the first Si-O hydrolysis transition state (SiO₂ cluster model Si(OH)₂F-OSiH₃, aqueous) (6 further explicit waters, in pure water, associative path; at this point: Si-O forms) was studied in ωB97M-V/SMD//B3LYP-D4, where its WBI of the Si–O bond to the leaving group equals 0.72, its IAO-derived charge of the silicon center equals 1.94 e, its leaving O atom charge (IAO) equals -1.02 e and its bond order (Wiberg) of the nascent Si–O bond equals 0.24. the second transition state in the aqueous cleavage of the Si-O bond of Si(OH)3-OAs(OH)2 (a cluster model of arsenic-doped oxide) by HF with HCl (3 further explicit waters, etchant at 1 mol/L, its parts already together, associative path; at this point: H transfer) was studied in ωB97M-V/SMD//B3LYP-D4, where its WBI of the Si–O bond to the leaving group equals 0.60, its IAO-derived charge of the silicon center equals 1.92 e and its leaving O atom charge (IAO) equals -0.87 e. Within ωB97M-V/SMD//B3LYP-D4, the third transition state in the aqueous cleavage of the Si-O bond of SiF3-OSi(OH)3 (a cluster model of SiO2) by F⁻ (2 further explicit waters, etchant at 1 mol/L, associative path; at this point: 2 H transfers) is found to have a WBI of the Si–O bond to the leaving group of 0.42, an IAO-derived charge of the silicon center of 1.96 e and a leaving O atom charge (IAO) of -0.96 e. the second transition state in the aqueous cleavage of the Si-O bond of Si(OH)3-OSi(NH2)3 (a cluster model of silicon oxynitride) by F⁻ (3 further explicit waters, etchant at 1 mol/L, associative path; at this point: Si-O breaks) was studied in ωB97M-V/SMD//B3LYP-D4, where its WBI of the Si–O bond to the leaving group equals 0.23, its IAO-derived charge of the silicon center equals 1.92 e and its leaving O atom charge (IAO) equals -1.03 e. Within ωB97M-V/SMD//B3LYP-D4, the first transition state of Si-O bond scission in Si(OH)₂F-OSi(OH)₃ (cluster model of SiO₂) by acid hydrolysis with H₃O⁺ in water (1 further explicit water, etchant at 1 mol/L, associative path; at this point: Si-O forms) is found to have a WBI of the Si–O bond to the leaving group of 0.70, an IAO-derived charge of the silicon center of 1.98 e, a leaving O atom charge (IAO) of -1.02 e and a bond order (Wiberg) of the nascent Si–O bond of 0.22. the fourth transition state in the aqueous cleavage of the Si-O bond of SiF-O at a corner of the prism Si6O9, on the edge between its two triangles, whose other corners bear H (a cluster model of SiO2) by HF (3 further explicit waters, etchant at 1 mol/L, associative path; at this point: Si-O breaks) was studied in ωB97M-V/SMD//B3LYP-D4, where its WBI of the Si–O bond to the leaving group equals 0.03, its IAO-derived charge of the silicon center equals 1.98 e and its leaving O atom charge (IAO) equals -0.92 e. Within ωB97M-V/SMD//B3LYP-D4, the second transition state in the aqueous cleavage of the Si-O bond of Si(CH3)2-O in the ring Si(CH3)2O(SiH2O)2 (a cluster model of a low-k organosilicate) by HF2⁻ (3 further explicit waters, etchant at 1 mol/L, associative path; at this point: Si-O breaks and H transfer) is found to have a WBI of the Si–O bond to the leaving group of 0.23, an IAO-derived charge of the silicon center of 1.70 e and a leaving O atom charge (IAO) of -0.99 e. the first transition state in the aqueous cleavage of the Si-O bond of Si(OSiH3)2(O⁻)-OSiH3 (a cluster model of SiO2 in an alkali) by acid hydrolysis with H3O⁺ (3 further explicit waters, etchant at 1 mol/L, associative path; at this point: Si-O forms) was studied in ωB97M-V/SMD//B3LYP-D4, where its WBI of the Si–O bond to the leaving group equals 0.69, its IAO-derived charge of the silicon center equals 1.88 e, its leaving O atom charge (IAO) equals -1.02 e and its bond order (Wiberg) of the nascent Si–O bond equals 0.23. the first transition state in the aqueous cleavage of the Si-O bond of SiF3-OHf(OH)3 (a cluster model of a silicate of Hf) by F⁻ (3 further explicit waters, etchant at 1 mol/L, associative path; at this point: Si-F forms) was studied in ωB97M-V/SMD//B3LYP-D4, where its WBI of the Si–O bond to the leaving group equals 0.89, its IAO-derived charge of the silicon center equals 2.04 e, its leaving O atom charge (IAO) equals -0.99 e and its bond order (Wiberg) of the nascent Si–F bond equals 0.17. the intermediate in the aqueous cleavage of the Si-O bond of Si(C(CH3)3)(OH)2-OSiH3 (a cluster model of a low-k film or a silane's monolayer) by water (3 further explicit waters, in pure water, associative path; at this point: adduct) was studied in ωB97M-V/SMD//B3LYP-D4, where its WBI of the Si–O bond to the leaving group equals 0.55, its IAO-derived charge of the silicon center equals 1.73 e and its leaving O atom charge (IAO) equals -1.04 e.